Simulation summary

NaIO4 in P21/c, species: O2, start: crystal by r2SCAN -> mass that it can give off as O2 29.9 %